Computed values

GaCrIrO6 (P42nm) | DFT (r2SCAN) | E_form: -1.61 eV atom⁻¹
Ce2Mg3Co2 (Cmmm) | DFT (r2SCAN) | E_form: -0.07 eV atom⁻¹
CrF₂ (P1̄) | r2SCAN+U | E_form: -2.66 eV atom⁻¹ [experiment: CrF2 (P21/c): formation enthalpy -778 kJ/mol (298 K)]
GdRuPO (P4/nmm) | DFT (PBE) | E_form: -2.02 eV atom⁻¹